compound	space group	case	functional	remark	result
matlockite-type barium fluoride chloride	P4/nmm, No. 129	(101) facet, outermost layer Cl, subsurface F, from the bulk band edges	r2SCAN meta-GGA	-	VBM depth below vacuum 7.55 eV
BaVO3Cl	Pnma, No. 62	(101) facet, outermost layer Cl, subsurface Ba	r2SCAN meta-GGA	-	E_surf 0.47 J/m2
YCu7O12	Im-3, No. 204	(100) facet, outermost layer 2 O, subsurface 2 O and 4 Cu, from the bulk band edges	HSE06 hybrid DFT	-	electron affinity (EA) 5.33 eV
Sr2CaMoO6	P21/c	F on O's site, site 4e at 0.36 0.23 0.05	r2SCAN with HSE06 band edges	further charges may be stable	E(+/0) - E_VBM 3.04 eV; E_CBM - E(+/0) 0.74 eV
Bi2Ti4O11	C2/c	Nb on Ti's site, site 8f at 0.05 0.25 0.64	DD-RSH-CAM	further charges may be stable	E(+/-) - E_VBM 4.11 eV; E_CBM - E(+/-) 0.34 eV
BaMn3(PO4)3	Imma	(010) surface, ending in half a plane of O over half a plane of BaPO2, half a plane of O and MnO2	r2SCAN meta-GGA	-	workfunction 5.28 eV
Ag2GaBO4	I-4	-	r2SCAN with HSE06 band edges	only lower bounds	p-type pinning level above the valence band edge 0.08 eV; n-type doping limit below the CBM 0.53 eV
monoclinic ZrO2	P21/c	Sc on Zr's site, in the growth that favours it most	r2SCAN with HSE06 band edges	-	ΔH_f (E_F = E_VBM + E_g/2) -0.03 eV
HfZrO4	Pc	Mg on Hf's site next to Ti on Hf's site, an ordered alloy	PBE0	-	E(0/2-) - E_VBM 1.52 eV; E(2-/3-) - E_VBM 4.50 eV; E(3-/4-) - E_VBM 5.78 eV
Gd(OH)2I	P21/m, No. 11	-	r2SCAN+rVV10	-	convex hull distance ΔE_hull 0.0 meV/atom; cohesion energy 4.73 eV per atom; calculated density 6.14 g/cc; heat of formation with spin-orbit effects included -2.041 eV per atom
hexagonal MnPtGa	P63/mmc	dilute Zr solute	r2SCAN meta-GGA	it replaces Mn	E_sol at the solubility limit 0.53 eV; volume difference relative to the pure host 7.4 Å³ per solute atom
Cd5SeS4	R3m, No. 160	Fe substitutional on Cd, site 3a at 0 0 0	r2SCAN+rVV10 with HSE06 band edges	-	ZPL (h⁺ capture at q = 0) 0.90 eV; Franck-Condon shift d_FC for capture of a hole by a center of charge 0 0.25 eV; avg. phonon energy (h⁺ capture at q = 0) 27 meV; lower limit of the Huang-Rhys parameter for hole capture at q = 0 9.0; classical energy barrier for hole capture by multiphonon emission at charge 0 0.44 eV; free-to-bound emission peak (radiative hole capture, initial q = 0) 0.66 eV
C13H13AgN4O3S	P-1, No. 2	(-111) facet, outermost layer H (out of C2H), subsurface O (out of OH), half a plane of C2H2, H (out of OH), 2 C (out of C2H) and H, from the bulk band edges	r2SCAN+rVV10	-	electron affinity (EA) 3.48 eV
hafnium orthosilicate (HfSiO4)	I41/amd, No. 141	N–Si complex (N_O–Si_Hf)	r2SCAN meta-GGA	N_O–Si_Hf(+4) may not be converged	pairing energy (> 0 is attractive) for N_O (q = +4) + Si_Hf (q = 0) ⇌ (N_O-Si_Hf) (q = +4) 3.43 eV
LaAsO	P21/m, No. 11	(001) facet, outermost layer La, subsurface O and, on the other side, outermost layer As, subsurface As	r2SCAN meta-GGA	-	average surface energy 0.93 J/m2; azimuthally averaged mean surface stress (tensile > 0) 0.2 N/m
quartz (silicon dioxide)	P3221, No. 154	B–Hf complex (B_Si–Hf_Si)	HSE06 hybrid DFT	the host may rearrange around B_Si–Hf_Si(+1)	spin magnetic moment in the +1 charge state 2 Bohr magnetons
Sr3B2S6	C2/c	self-trapped electron	r2SCAN meta-GGA	-	E_ST 0.20 eV; E_c − E_t 0.98 eV; lattice deformation energy 0.78 eV; migration barrier 0.07 eV
Sr2RuO5	Pnma, No. 62	(100) facet, outermost layer 2 O, subsurface Sr (out of SrRu), O, Ru (out of SrRu) and SrO	r2SCAN meta-GGA	-	magnetic moment within the atomic spheres of the uppermost Ru atoms 0.62 Bohr magnetons
SrV3O8	C2/m, No. 12	(101) facet, outermost layer 2 O, subsurface 2 O and V, from the bulk band edges	r2SCAN+U	-	VBM depth below vacuum 6.48 eV
wurtzite BeTe	P63mc	(11-20) surface, ending in BeTe over BeTe, from the bulk band edges	HSE06 hybrid DFT	-	electron affinity (EA) 2.59 eV
tungsten(IV) selenide (WSe2)	P-6m2, No. 187	-	r2SCAN+rVV10	-	energy of exfoliation 21.5 meV Å⁻²; exfoliation energy 68 meV/atom; exfoliation energy from a more stable stacking 22.8 meV Å⁻²; single-layer ionisation potential 5.35 eV
α-quartz germanium oxide	-	Hf–N complex (Hf_Ge–N_O)	r2SCAN meta-GGA	-	E(+/0) - E_VBM 1.29 eV; E(0/-) - E_VBM 2.72 eV
Zr2SeS3	C2/m, No. 12	Nb substitutional on Zr, site 4i at 0.25 0 0.12	r2SCAN+rVV10 with HSE06 band edges	-	unpaired electron number in the q = +1 state 0.00; unpaired electron number in the q = 0 state 1; unpaired electron number in the q = -1 state 2
BaCaGeS4	P21/m, No. 11	(10-1) facet, outermost layer Ca, subsurface 3 S	r2SCAN+rVV10	-	outward shift δz of outer Ca atoms with respect to mid-slab -0.32 Å
Mn0.25Nb0.75B2	P6/mmm, No. 191	random solid solution	r2SCAN meta-GGA	-	formation energy from the elements -0.64 eV per atom
indium gallium zinc oxide (InGaZnO4)	P2/m, No. 10	Ga–Mg complex (Ga_Zn–Mg_Zn), an ordered alloy	HSE06 hybrid DFT	-	spin magnetic moment in the +1 charge state 0 Bohr magnetons
Ti3Se4	P63/m	(10-10) surface, ending in Ti over Se	r2SCAN meta-GGA	-	workfunction 3.66 eV
β-Ga2O3	C2/m	Be on Ga's site next to Li on Ga's site	PBE0	the host may rearrange around Be_Ga–Li_Ga(+1)	E(+/0) - E_VBM 1.53 eV
Y8SiSe4S3	R-3m, No. 166	(0001) facet, outermost layer half a plane of Se, subsurface 4 Y	r2SCAN meta-GGA	-	average surface energy 1.12 J/m2; azimuthally averaged mean surface stress (tensile > 0) 0.8 N/m
C0.031Si0.969	Fd-3m, No. 227	random solid solution	r2SCAN meta-GGA	-	average volume per atom 19.4 Å³/atom
AlTi3N2	P63/mmc	(10-10) surface, ending in 0.5 Al (out of AlTi) over Ti (out of TiN), N (out of TiN), Al0.5Ti (out of AlTi) and TiN	r2SCAN meta-GGA	-	scalar surface stress ½ Tr f (positive if tensile) 1.7 N/m
HfZr3O8	P1, No. 1	-	r2SCAN with HSE06 band edges	only lower bounds	p-type pinning level above the valence band edge 1.03 eV; n-type doping limit below the CBM 0.03 eV